Computed values

bare Ag(111) surface, ordered monolayer of the carboxylic acid C13H26O2 (R-COOH → RCOO* + ½ H2, R = dodecyl), coverage 5.56 molecules nm⁻², 2 per surface cell; r²SCAN+rVV10 on rev-vdW-DF2 geometries (remark: this kind of calculation missed its lab check; such changes were mostly too negative); WF shift vs. uncoated substrate: -0.21 eV
gas-phase dissociative electron attachment e⁻ + AlH(OSiMe3) → Al(OSiMe3) + H⁻; CCSD(T)//ωB97X-D3(BJ) (remark: not checked against measurements); thermodynamic threshold energy at 0 K: 0.70 eV
second transition state in the aqueous cleavage of the Si-O bond of Si(OSiH3)2(NH2)-OSiH3 (a cluster model of silicon oxynitride) by HF, 3 further explicit waters, etchant at 1 mol/L, associative path; at this point: Si-O forms; B3LYP-D4/C-PCM; Si-O bond distance (bond to the leaving group): 1.702 Å; magnitude of the imaginary vibrational frequency: 44 cm-1; silicon–oxygen separation along the forming bond: 2.784 Å; ∠(incoming group···central atom–leaving group): 77 °
ZrSiO4 in I41/amd, Al on Si's site, with the pure elements as reservoirs; rev-vdW-DF2 with HSE06 band edges (remark: not checked against measurements); energy of defect formation with the Fermi level at the gap centre: 0.57 eV; most stable charge state with the Fermi level at midgap: -1 e
CH2F2 adsorbed on bare Ir(111), coverage 0.98 per nm², intact; r²SCAN+rVV10; deformation energy of the substrate: 0.00 eV; energy cost of distorting the adsorbate from its free geometry to its adsorbed geometry: 0.00 eV; interaction energy (E_int) of the distorted fragments, adsorbate and surface: -0.33 eV; non-local van der Waals contribution to the adsorption energy: -0.21 eV; adsorption ΔZPE: 0.01 eV; largest harmonic wavenumber of the adsorbed species: 3096 cm-1
cubic nickel monoaluminide (NiAl) in Pm-3m, #221, Zr on the Al site (Zr_Al); r²SCAN + defect scattering theory (remark: not checked against measurements); dilute-limit defect resistivity per at.%: 7.96 μΩ cm per at.%
interstitial H near the interface of monoclinic HfO2(001) on amorphous SiO2, 2.3 Å into the monoclinic HfO2 from interface 2, bonded to 1 O at charge +1, bonded to 2 Hf at charge -1; HSE06 hybrid DFT (remark: one site in one model; this method missed its lab check); isotropic 1H hyperfine parameter at the most spin-polarized atom in charge state 0: 1076.4 MHz
gallium zinc oxide (amorphous, 1 Ga per 5 Zn), Zn atom (neighbours O at 1.99, 2.06, 2.13 and 2.19 Å; H at 1.79 Å; nearest metal Zn at 2.86 Å; 1.79 Å from the defect) at interstitial H (charge 0; as H on metal; nearest metals Zn at 1.7 Å, Zn at 1.8 Å, Zn at 2.4 Å, Zn at 2.7 Å and Zn at 3.4 Å); LAK on r²SCAN geometries (remark: a learned potential made the glass; the structure isn't a minimum in HSE06; the isotropic part lacks core polarization; this form is never the stable one in HSE06); a_iso(⁶⁷Zn): -5.3 MHz; smallest-magnitude principal component of the zinc-67 hyperfine interaction: 5.4 MHz; intermediate-magnitude principal component of the zinc-67 hyperfine interaction: -8.1 MHz; largest-magnitude principal value of the ⁶⁷Zn hyperfine tensor: -13.1 MHz
perovskite-phase SrTiO3 with Hf occupying 1 of the Ti sites in 4 formula units, (001) epitaxial film at a biaxial misfit strain of 0%, P1 phase, pseudocubic axes chosen so that a ≤ b; r²SCAN+rVV10 (remark: not checked against measurements; for one orientation of the dopants); lattice parameter a: 3.946 Å; b-axis lattice constant: 3.946 Å; c lattice parameter: 3.969 Å; formula unit volume Vfu: 61.78 Å^3; average M–X–M angle between connected octahedra: 167.8 °; maximum angular distortion of the unit cell from 90°: 0.1 °
otherwise clean In0.5Ga0.5P(110), reaction H* + H* → H2(g) (recombinative desorption) at two bonded surface atoms (Ga-H and P-H), 1.36 nm² cell; rev-vdW-DF2//r²SCAN+rVV10 (remark: r2SCAN+rVV10 missed its lab check on barriers; a higher saddle may lie on the way; one random arrangement of the alloy); ΔE‡: 1.54 eV; reverse activation energy from the adsorbed products: 1.35 eV
free pair of neutral cesium and iridium atoms, stationary Ir atom bombarded by Cs at the stated lab energy, classical treatment, repulsive wall only, lowest state found; scalar-relativistic r²SCAN (remark: not checked against measurements); stopping cross section due to elastic nuclear collisions at 169 eV: 462 eV Å²; stopping cross section due to elastic nuclear collisions at 507 eV: 936 eV Å²; stopping cross section due to elastic nuclear collisions at 1691 eV: 1840 eV Å²; stopping cross section due to elastic nuclear collisions at 5074 eV: 3090 eV Å²
splitting of Si(OH)F2-OSiH3 (SiO2 model cluster) at the Si–O bond by H2O2 (its O–O bond remaining unbroken) under aqueous conditions, associative attack at 1 molar etchant, with 3 more water molecules included explicitly; ωB97M-V/C-PCM//B3LYP-D4 (remark: this method missed its lab check; the change with temperature is unreliable); log10 of the Eyring rate constant per bond (s⁻¹) at 80 °C and 1 M etchant: 0.8
amorphous 4:2:3 indium-gallium-zinc oxide, O atom (bonded to 3 In and 1 Zn at 1.94 to 2.28 Å), quenched structure 2, no defects; r²SCAN with semicore states (remark: such values missed their lab check; a learned potential made the glass); C_Q(¹⁷O): -1.94 MHz
planar-constrained hexagonal h-GaN with 33.3% of the cations replaced by In, epitaxially strained to the (0001) plane of the wurtzite phase at +3% biaxial strain, single Ga32In16N48 SQS; r²SCAN+rVV10 (remark: not checked against measurements); total energy relative to the wurtzite-structure film: 379.2 meV per formula unit
5-layer stack of BN in Ab Bc Cb Bc Ca stacking, registry given bottom first, anions in caps; optB86b-vdW (remark: not checked against measurements); absolute VBM position (referenced to the vacuum above): -5.721 eV; E_CBM − E_vac (top side): -1.620 eV
non-crystalline InGaZnO4, O atom (neighbours Ga at 1.83 Å (which has 4 O), Zn at 1.90 Å (4 O), In at 2.17 Å (5 O)), pristine, quenched model 4, 1 eV broadening, energies calibrated against the measured ZnO peak; LAK with a full core hole on r²SCAN geometries (remark: such values missed their lab check; a learned potential made the glass); O K-edge absorption onset at a cross section of 0.25 Mb: 532.00 eV; E_centroid (O K-edge XAS, 528–548 eV): 538.12 eV; energy of the 1st of 2 peaks in the oxygen K-edge X-ray absorption spectrum: 534.5 eV; absorption peak position E_peak at the O K edge (peak 2 of 2): 545.2 eV
hexagonal lanthanum oxide in P-3m1, #164, C on the O site (C_O), ground-state structure at each charge state q; HSE06 hybrid DFT (remark: not checked against measurements); trap level Et − Ev (0/-1): 3.01 eV; ∂(ε(0/-1) − E_VBM)/∂P: 7 meV/GPa; pressure coefficient of EC − ε(0/-1): -2 meV/GPa
monoclinic P21/c ZrO2 co-doped with La (6.25%) and V (6.25%) on the cation sublattice, σ = 0, single SQS configuration, Zr28La2V2O64; r²SCAN+rVV10 (remark: not checked against measurements); VRH bulk modulus: 188 GPa; Hill-averaged shear modulus: 71 GPa
Si(100)-(2×1), with one H on each dimer atom, band of the symmetric C-H stretch of CH2 bonded to C and Si (mixed with the C-H stretch of CH2 bonded to two C; one mode per cell) at the reacting site after the step Si-H* + Si(nPr)(OMe)3 → Si-Si(nPr)(OMe)2* + MeOH, 1.2 nm² cell; rev-vdW-DF2 (remark: not checked against measurements; the product may have lower forms); absolute IR intensity A per cell (E-field perpendicular to the surface): 11 km/mol
K adatom on a free-standing 1H-MoS2 monolayer with two neighbouring V_S2 column vacancies, top and bottom S missing in each, at the transition state for crossing the sheet; r²SCAN+rVV10; deformation energy, E_def, of the 2D sheet: 2.60 eV
gaseous SnCl3I, name: trichloroiodotin; CCSD(T)//ωB97X-D3(BJ) (remark: not checked against measurements); VIE: 10.44 eV; AIE: 9.91 eV; electron affinity E(optimized neutral) − E(optimized anion): 2.53 eV
gas-phase dissociative ionization e⁻ + YCp → Y + Cp⁺ + 2 e⁻; ωB97M-V//ωB97X-D3(BJ) (remark: not checked against measurements; a ground state's spin is unsure; an atom's spin-orbit lowering may be too small); thermodynamic threshold energy at 0 K: 12.37 eV
3C-SiC in F-43m, P on Si's site next to a vacancy of C, 3C polytype, charge +2, C3v symmetry; r2SCAN meta-GGA; interatomic distance d_P–C from the defect P, averaged over 3 adjacent C atoms: 1.826 Å; net spin magnetic moment: 1 Bohr magnetons
decomposition of adsorbed SiH3N(C(CH3)(NCH3))(CH3) to adsorbed SiH2N(C(CH3)(NCH3))(CH3) and an adsorbed hydrogen atom on the silicon-terminated (111) surface of NiSi2; RPBE//rev-vdW-DF2 (remark: it probably has a faster way to split); TS energy vs. gas-phase reactant: 0.52 eV